Calculated properties

DFT-HSE06 run on zinc-blende gallium arsenide, defect pair of a vacant arsenic site and a gallium-on-arsenic antisite defect, net spin 1 μB at charge -2 and 0 μB at charge -3, in a metastable form at charge -2 (remark: one charge is never the lowest (negative U); the same atoms are lower as another defect; such values missed their lab check) finished: Franck–Condon energy E_FC in final charge state -2, from the ground-state geometry of initial charge state -3 = 0.17 eV, Huang–Rhys factor in charge state -2, starting from the geometry of charge state -3 = 12, effective phonon energy ħΩ in charge state -2, along the -2/-3 configuration coordinate = 13 meV, Franck–Condon energy E_FC in final charge state -3, from the ground-state geometry of initial charge state -2 = 0.21 eV, Huang–Rhys factor in charge state -3, starting from the geometry of charge state -2 = 14, effective phonon energy ħΩ in charge state -3, along the -2/-3 configuration coordinate = 14 meV
r2SCAN on HSE06 geometries run on monoclinic zirconium dioxide (P21/c), substitutional cadmium on the zirconium site, charge -1, spin 1/2, about C1 symmetry, nucleus: Zr with 7 O at 1.99 to 2.32 Å, 4.71 Å from the atom with the most spin (remark: this charge is never the stable one; the isotropic part is numerically unsure by about 3 MHz; the isotropic part lacks core polarization; in a test radical the isotropic part was over 25% off the all-electron value) finished: a_iso(⁹¹Zr) = -9.34 MHz